crystal, symmetry, method, result
AlCsI7Sb, "Cm, No. 8", r2SCAN+rVV10, mass density 4.48 g cm⁻³; energy relative to competing phases 35 meV per atom; cohesive energy (E_coh) 2.57 eV per atom
Tl2TeO3, C2, optB86b-vdW, mass density 7.42 g cm⁻³